DFT results

crystal, case, theory, remark, result
gas-phase reaction Al(CH3)3 + SiH(OSiH3)3 → Al(Si(OSiH3)3)(CH3)2 + CH4, second reactant: a molecular model of a hydride; surface modeled: silica, transition-state theory with Eckart tunneling on r²SCAN-D4//ωB97X-D3(BJ), not checked against measurements, log10(k_∞/cm³ molecule⁻¹ s⁻¹) at 100 °C -30.5; log10(k_∞/cm³ molecule⁻¹ s⁻¹) at 200 °C -27.2; log10(k_∞/cm³ molecule⁻¹ s⁻¹) at 300 °C -25.0; log10(k_∞/cm³ molecule⁻¹ s⁻¹) at 400 °C -23.4
abstraction Zn(C2H5)2(g) + H(g) → Zn(CH3CH)(C2H5)(g) + H2(g), -, transition-state theory with Eckart tunneling on PW6B95-D3(BJ)//ωB97X-D3(BJ), -, log10(k_∞/cm³ molecule⁻¹ s⁻¹) at 100 °C -12.3; log10(k_∞/cm³ molecule⁻¹ s⁻¹) at 200 °C -11.9; log10(k_∞/cm³ molecule⁻¹ s⁻¹) at 300 °C -11.6; log10(k_∞/cm³ molecule⁻¹ s⁻¹) at 400 °C -11.4
gas-phase proton-transfer reaction SiH2I2 + CH3OH → SiH2IOCH3 + HI, -, transition-state theory with Eckart tunneling on ωB97M-V//ωB97X-D3(BJ), this method missed its lab check on rates; a lower saddle may exist, log10(k_∞/cm³ molecule⁻¹ s⁻¹) at 100 °C -21.3; log10(k_∞/cm³ molecule⁻¹ s⁻¹) at 200 °C -19.9; log10(k_∞/cm³ molecule⁻¹ s⁻¹) at 300 °C -18.9; log10(k_∞/cm³ molecule⁻¹ s⁻¹) at 400 °C -18.2
gas-phase reaction Hf(CH3O)3Cp + SiH(OSiH3)3 → Hf(Si(OSiH3)3)(CH3O)2Cp + CH3OH, second reactant: a molecular model of a hydride; surface modeled: silica, transition-state theory with Eckart tunneling on ωB97M-V//ωB97X-D3(BJ), not checked against measurements, log10(k_∞/cm³ molecule⁻¹ s⁻¹) at 100 °C -38.5; log10(k_∞/cm³ molecule⁻¹ s⁻¹) at 200 °C -33.9; log10(k_∞/cm³ molecule⁻¹ s⁻¹) at 300 °C -30.9; log10(k_∞/cm³ molecule⁻¹ s⁻¹) at 400 °C -28.7
ligand redistribution Ga(CH3)3(g) + Si2H6(g) → GaH(CH3)2(g) + CH3SiH2SiH3(g), -, transition-state theory with Eckart tunneling on PBE0-D3(BJ)//ωB97X-D3(BJ), not checked against measurements, log10(k_∞/cm³ molecule⁻¹ s⁻¹) at 100 °C -29.0; log10(k_∞/cm³ molecule⁻¹ s⁻¹) at 200 °C -25.9; log10(k_∞/cm³ molecule⁻¹ s⁻¹) at 300 °C -23.9; log10(k_∞/cm³ molecule⁻¹ s⁻¹) at 400 °C -22.5
gas-phase protolysis SiH3N(CH3)2 + N2H4 → SiH2(N(CH3)2)(NHNH2) + H2, -, transition-state theory with Eckart tunneling on r²SCAN-D4//ωB97X-D3(BJ), the same calculation in ωB97M-V missed its lab check on rates, log10(k_∞/cm³ molecule⁻¹ s⁻¹) at 100 °C -30.4; log10(k_∞/cm³ molecule⁻¹ s⁻¹) at 200 °C -27.2; log10(k_∞/cm³ molecule⁻¹ s⁻¹) at 300 °C -25.1; log10(k_∞/cm³ molecule⁻¹ s⁻¹) at 400 °C -23.5
the gas-phase ligand exchange GeCl4 + SiH2Cl2 → GeHCl3 + SiHCl3, -, transition-state theory with Eckart tunneling on CCSD(T)//ωB97X-D3(BJ), "not checked against measurements; its basis overbinds saddles with such heavy atoms, so the barrier is probably too low", log10(k_∞/cm³ molecule⁻¹ s⁻¹) at 100 °C -39.6; log10(k_∞/cm³ molecule⁻¹ s⁻¹) at 200 °C -34.4; log10(k_∞/cm³ molecule⁻¹ s⁻¹) at 300 °C -31.0; log10(k_∞/cm³ molecule⁻¹ s⁻¹) at 400 °C -28.6
gas-phase reaction Hf(MeCp)2(CH3)2 + SiH3NHSiH3 → Hf(N(SiH3)2)(MeCp)2(CH3) + CH4, second reactant: a molecular model of an imide bridge; surface modeled: silicon nitride, transition-state theory with Eckart tunneling on ωB97M-V//ωB97X-D3(BJ), not checked against measurements, log10(k_∞/cm³ molecule⁻¹ s⁻¹) at 100 °C -25.9; log10(k_∞/cm³ molecule⁻¹ s⁻¹) at 200 °C -24.2; log10(k_∞/cm³ molecule⁻¹ s⁻¹) at 300 °C -23.0; log10(k_∞/cm³ molecule⁻¹ s⁻¹) at 400 °C -22.1
the gas-phase oxidative addition Pt(CH2CHCH2)2 + H2 → PtH2(CH2CHCH2)2, -, transition-state theory with Eckart tunneling on PBE0-D3(BJ)//ωB97X-D3(BJ), the same calculation in ωB97M-V missed its lab check on rates; may be far slower at low pressure, log10(k_∞/cm³ molecule⁻¹ s⁻¹) at 100 °C -22.1; log10(k_∞/cm³ molecule⁻¹ s⁻¹) at 200 °C -19.9; log10(k_∞/cm³ molecule⁻¹ s⁻¹) at 300 °C -18.5; log10(k_∞/cm³ molecule⁻¹ s⁻¹) at 400 °C -17.5
abstraction Si(OCH3)4(g) + H(g) → Si(OCH2)(OCH3)3(g) + H2(g), -, transition-state theory with Eckart tunneling on r²SCAN-D4//ωB97X-D3(BJ), -, log10(k_∞/cm³ molecule⁻¹ s⁻¹) at 100 °C -10.7; log10(k_∞/cm³ molecule⁻¹ s⁻¹) at 200 °C -10.6; log10(k_∞/cm³ molecule⁻¹ s⁻¹) at 300 °C -10.5; log10(k_∞/cm³ molecule⁻¹ s⁻¹) at 400 °C -10.4
the gas-phase ligand exchange GeCl4 + Al(C2H5)3 → GeCl3CH2CH3 + Al(C2H5)2Cl, -, transition-state theory with Eckart tunneling on PW6B95-D3(BJ)//ωB97X-D3(BJ), not checked against measurements, log10(k_∞/cm³ molecule⁻¹ s⁻¹) at 100 °C -21.2; log10(k_∞/cm³ molecule⁻¹ s⁻¹) at 200 °C -20.1; log10(k_∞/cm³ molecule⁻¹ s⁻¹) at 300 °C -19.3; log10(k_∞/cm³ molecule⁻¹ s⁻¹) at 400 °C -18.7
gas-phase formation of MoO2(SiHCl2)Br and HBr from MoO2Br2 and SiH2Cl2 by silylation, -, transition-state theory with Eckart tunneling on PW6B95-D3(BJ)//ωB97X-D3(BJ), not checked against measurements, log10(k_∞/cm³ molecule⁻¹ s⁻¹) at 100 °C -37.0; log10(k_∞/cm³ molecule⁻¹ s⁻¹) at 200 °C -32.2; log10(k_∞/cm³ molecule⁻¹ s⁻¹) at 300 °C -29.1; log10(k_∞/cm³ molecule⁻¹ s⁻¹) at 400 °C -26.8
gas-phase oxidative addition CoCp(CO) + NH3 → CoH(NH2)Cp(CO), -, transition-state theory with Eckart tunneling on ωB97M-V//ωB97X-D3(BJ), "this method missed its lab check on rates; needs a change of spin, so may be far slower; may be far slower at low pressure", "log₁₀ k_∞ at 100 °C (singlet PES, k_∞ in cm³ molec⁻¹ s⁻¹) -29.4; log₁₀ k_∞ at 200 °C (singlet PES, k_∞ in cm³ molec⁻¹ s⁻¹) -26.2; log₁₀ k_∞ at 300 °C (singlet PES, k_∞ in cm³ molec⁻¹ s⁻¹) -24.1; log₁₀ k_∞ at 400 °C (singlet PES, k_∞ in cm³ molec⁻¹ s⁻¹) -22.6"
gas-phase formation of SiHCl2SiCl3 and HCl from SiCl4 and SiH2Cl2 by silylation, -, transition-state theory with Eckart tunneling on ωB97M-V//ωB97X-D3(BJ), not checked against measurements, log10(k_∞/cm³ molecule⁻¹ s⁻¹) at 100 °C -53.8; log10(k_∞/cm³ molecule⁻¹ s⁻¹) at 200 °C -45.4; log10(k_∞/cm³ molecule⁻¹ s⁻¹) at 300 °C -39.9; log10(k_∞/cm³ molecule⁻¹ s⁻¹) at 400 °C -36.0
the gas-phase ligand exchange AlF3 + SiCl4 → AlClF2 + SiCl3F, -, transition-state theory with Eckart tunneling on ωB97M-V//ωB97X-D3(BJ), not checked against measurements, log10(k_∞/cm³ molecule⁻¹ s⁻¹) at 100 °C -15.1; log10(k_∞/cm³ molecule⁻¹ s⁻¹) at 200 °C -14.9; log10(k_∞/cm³ molecule⁻¹ s⁻¹) at 300 °C -14.7; log10(k_∞/cm³ molecule⁻¹ s⁻¹) at 400 °C -14.6
the gas-phase reaction Si(CH3)3(OCH3) + Si(NH2)(OSiH3)3 → Si(CH3)3(NH2) + Si(OCH3)(OSiH3)3, second reactant: a molecular model of an amino group on oxide; surface modeled: silicon oxynitride, transition-state theory with Eckart tunneling on r²SCAN-D4//ωB97X-D3(BJ), not checked against measurements, log10(k_∞/cm³ molecule⁻¹ s⁻¹) at 100 °C -30.8; log10(k_∞/cm³ molecule⁻¹ s⁻¹) at 200 °C -28.3; log10(k_∞/cm³ molecule⁻¹ s⁻¹) at 300 °C -26.6; log10(k_∞/cm³ molecule⁻¹ s⁻¹) at 400 °C -25.4
gas-phase reaction Si(CH3)2(N(CH3)2)2 + cyclo[OSiH2OSiH2OSiH2] → Si(CH3)2(N(CH3)2)(OSiH2OSiH2OSiH2N(CH3)2), second reactant: a molecular model of a siloxane ring of three Si; surface modeled: silica, transition-state theory with Eckart tunneling on ωB97M-V//ωB97X-D3(BJ), not checked against measurements, log10(k_∞/cm³ molecule⁻¹ s⁻¹) at 100 °C -26.1; log10(k_∞/cm³ molecule⁻¹ s⁻¹) at 200 °C -24.3; log10(k_∞/cm³ molecule⁻¹ s⁻¹) at 300 °C -23.1; log10(k_∞/cm³ molecule⁻¹ s⁻¹) at 400 °C -22.2
the gas-phase oxidative addition Mo(CH2CHCH2)Cp(CO) + H2O → MoH(CH2CHCH2)Cp(OH)(CO), -, transition-state theory with Eckart tunneling on PW6B95-D3(BJ)//ωB97X-D3(BJ), "the same calculation in ωB97M-V missed its lab check on rates; part of the path wasn't followed, so the barrier may be higher; may be far slower at low pressure", log10(k_∞/cm³ molecule⁻¹ s⁻¹) at 100 °C -18.5; log10(k_∞/cm³ molecule⁻¹ s⁻¹) at 200 °C -17.6; log10(k_∞/cm³ molecule⁻¹ s⁻¹) at 300 °C -17.0; log10(k_∞/cm³ molecule⁻¹ s⁻¹) at 400 °C -16.5
gas-phase conversion of Ru(trimethylenemethane)(CO)2 to Ru(NH2)2(trimethylenemethane)(CO)2 by oxidative addition of N2H4, tmm: trimethylenemethane, transition-state theory with Eckart tunneling on PBE0-D3(BJ)//ωB97X-D3(BJ), "the same calculation in ωB97M-V missed its lab check on rates; spin-contaminated; needs a change of spin, so may be far slower; may be far slower at low pressure; the pair may be trapped as a complex", "log₁₀ k_∞ at 100 °C (singlet PES, k_∞ in cm³ molec⁻¹ s⁻¹) -39.3; log₁₀ k_∞ at 200 °C (singlet PES, k_∞ in cm³ molec⁻¹ s⁻¹) -34.0; log₁₀ k_∞ at 300 °C (singlet PES, k_∞ in cm³ molec⁻¹ s⁻¹) -30.5; log₁₀ k_∞ at 400 °C (singlet PES, k_∞ in cm³ molec⁻¹ s⁻¹) -28.0"
gas-phase reaction SiCl3(CH2CH2CH3) + Si(O)(OSiH3)3 → SiCl3(CHCH2CH3) + Si(OH)(OSiH3)3, "second reactant: a molecular model of a non-bridging oxygen, which is an Si-O radical; surface modeled: silica", transition-state theory with Eckart tunneling on PBE0-D3(BJ)//ωB97X-D3(BJ), "not checked against measurements; overstated, as the saddle lies below the reactants", log10(k_∞/cm³ molecule⁻¹ s⁻¹) at 100 °C -13.1; log10(k_∞/cm³ molecule⁻¹ s⁻¹) at 200 °C -14.0; log10(k_∞/cm³ molecule⁻¹ s⁻¹) at 300 °C -14.6; log10(k_∞/cm³ molecule⁻¹ s⁻¹) at 400 °C -14.9
insertion reaction Ti(CH3)Cl3 + SiH2 → Ti(SiH2Cl)(CH3)Cl2 in the gas phase, -, transition-state theory with Eckart tunneling on PW6B95-D3(BJ)//ωB97X-D3(BJ), "the same calculation in ωB97M-V missed its lab check on rates; in ωB97M-V at 300 °C it's limited by collisions, so only an upper bound; overstated, as the saddle lies below the reactants; may be far slower at low pressure", log10(k_∞/cm³ molecule⁻¹ s⁻¹) at 100 °C -9.4; log10(k_∞/cm³ molecule⁻¹ s⁻¹) at 200 °C -9.3; log10(k_∞/cm³ molecule⁻¹ s⁻¹) at 300 °C -9.3; log10(k_∞/cm³ molecule⁻¹ s⁻¹) at 400 °C -9.2
abstraction GeCl4(g) + H(g) → GeCl3(g) + HCl(g), -, transition-state theory with Eckart tunneling on r²SCAN-D4//ωB97X-D3(BJ), -, log10(k_∞/cm³ molecule⁻¹ s⁻¹) at 100 °C -11.4; log10(k_∞/cm³ molecule⁻¹ s⁻¹) at 200 °C -11.1; log10(k_∞/cm³ molecule⁻¹ s⁻¹) at 300 °C -10.9; log10(k_∞/cm³ molecule⁻¹ s⁻¹) at 400 °C -10.7
gas-phase abstraction reaction of MoOCl3 with CH3 to give MoOCl2 and CH3Cl, -, transition-state theory with Eckart tunneling on PBE0-D3(BJ)//ωB97X-D3(BJ), not checked against measurements, log10(k_∞/cm³ molecule⁻¹ s⁻¹) at 100 °C -15.5; log10(k_∞/cm³ molecule⁻¹ s⁻¹) at 200 °C -15.0; log10(k_∞/cm³ molecule⁻¹ s⁻¹) at 300 °C -14.7; log10(k_∞/cm³ molecule⁻¹ s⁻¹) at 400 °C -14.4
ligand redistribution In(CH3)3(g) + SiH2I2(g) → In(CH3)2I(g) + SiH2ICH3(g), -, transition-state theory with Eckart tunneling on PW6B95-D3(BJ)//ωB97X-D3(BJ), not checked against measurements, log10(k_∞/cm³ molecule⁻¹ s⁻¹) at 100 °C -24.6; log10(k_∞/cm³ molecule⁻¹ s⁻¹) at 200 °C -22.7; log10(k_∞/cm³ molecule⁻¹ s⁻¹) at 300 °C -21.5; log10(k_∞/cm³ molecule⁻¹ s⁻¹) at 400 °C -20.6